DFT results

SrSc2Se4 [P2/m]
functional: Boltzmann equation in r2SCAN+rVV10
relative coherence contribution to the lattice thermal conductivity at 300 K (dispersion-corrected r2SCAN): 3.00 %
highest-to-lowest directional ratio of lattice thermal conductivity κl at 300 K obtained by solving the BTE with r2SCAN force constants: 2.05
smallest principal value of the lattice thermal conductivity tensor at 300 K from the Boltzmann transport equation with r²SCAN: 2.75 W/(m K)
mean phonon Γ/ω (r2SCAN+vdW, 300 K): 1.5 %
average lattice thermal conductivity at 300 K from the Boltzmann transport equation with r2SCAN: 4.29 W/(m K)